Computed values

HfO2 (hafnium dioxide) (Pca21), Ta replacing Hf (TaHf), spin state with total moment 1 μB for defect charge 0 and 2 μB for defect charge -1 by HSE06 hybrid DFT => mass-weighted atomic displacement between the relaxed 0 and -1 charge states 1.50 amu^½ Å, largest atomic displacement between the 0 and -1 charge states 0.13 Å